DFT results

MgSc2O4 (magnesium scandium oxide) (Fd-3m) | r2SCAN | average volume per atom: 11.9 Å³ per atom
CoNbF6 (cobalt niobium fluoride) (P21/c) | r2SCAN+U | density: 3.83 g/cm3 | energy above the convex hull of competing phases: 41 meV atom⁻¹
BiPtRhIrO6 (P2/m) | r2SCAN | density: 10.93 g/cm3 | energy above the convex hull of competing phases: 37 meV atom⁻¹ | cohesive energy (E_coh): 4.69 eV per atom | density of states at the Fermi level: 0.37 per eV per atom
Li2RhGeO6 (Pnn2) | r2SCAN | largest atomic magnetic moment: 1.05 μB | saturation magnetic polarisation J_s: 0.00 T | FM stabilisation energy against the most favourable competing order: -57 meV per magnetic atom
TiGeO4 (Cmmm) | r2SCAN | density: 5.17 g/cm3 | cohesive energy (E_coh): 5.88 eV per atom
FeAs (I4/mmm) | r2SCAN+rVV10 | density: 5.79 g/cm3 | cohesive energy (E_coh): 3.90 eV per atom | density of states at the Fermi level: 0.485 per eV per atom; vs measured: FeAs (Pnma): density 7.83 g/cm³ (298 K)
Te2Se2O3 (P-1) | r2SCAN+rVV10 | average volume per atom: 22.9 Å³ per atom
Y2ScSi2 (yttrium scandium silicide) (P4/mbm) | r2SCAN | largest atomic magnetic moment: 0.16 μB | saturation magnetic polarisation J_s: 0.06 T | magnitude of the spin polarisation of the Fermi-level density of states: 0.00 % | FM stabilisation energy against the most favourable competing order: 7 meV per magnetic atom
Nb2Rh2B3 (niobium rhodium boride) (C2/m) | r2SCAN | density: 8.82 g/cm3 | energy above the convex hull of competing phases: 103 meV atom⁻¹ | cohesive energy (E_coh): 6.63 eV per atom | density of states at the Fermi level: 0.39 per eV per atom
ScPd4Ga3 intermetallic (R3), (01-12) facet | r2SCAN | surface energy: 1.47 J/m²
Cu5SeS4 (C2/m) | r2SCAN+rVV10 | average volume per atom: 17.3 Å³ per atom
NiAlO2 (nickel aluminum oxide) (C2/m) | HSE06 | enthalpy of formation: -2.25 eV per atom
GaAs (gallium arsenide) | DD-RSH-CAM with spin-orbit coupling | computed minimum direct energy gap less the fundamental gap with the dielectric-dependent range-separated hybrid DD-RSH-CAM: 0.00 eV
Li2Ca2NdLuF12 (P3) | r2SCAN0 (remark: 4f levels left out) | computed E_g (with SOC): 11.18 eV
CaCr2Bi2 (P-3m1) | r2SCAN | enthalpy of formation: -0.20 eV per atom
VPd6Ag intermetallic (Fm-3m) | r2SCAN | density: 10.96 g/cm3 | energy above the convex hull of competing phases: 67 meV atom⁻¹ | cohesive energy (E_coh): 4.14 eV per atom | density of states at the Fermi level: 1.07 per eV per atom